Calculated properties

crystal; symmetry; system; method; result
ordered GaP0.5As0.25Sb0.25 (11-20) surface; R3m, #160; 8.1-Å-thick slab; r²SCAN; "average nearest-neighbour interatomic distance 2.388 Å; film thickness (nucleus to nucleus) 7.254 Å; smallest interatomic separation 2.322 Å"
B20 RuSi (001) surface; -; 9.4-Å-thick slab; GGA-PBE; surface energy γ 2.22 J/m2
Zr3C2N (10-10) surface; P-31m, #162; 9.7-Å-thick slab; r²SCAN; calculated band gap E_g 0.00 eV
Nb5TaN6; P-62m, #189; -; GGA-PBE; lowest optical phonon frequency at Γ (imaginary shown as negative) 182.3 cm⁻¹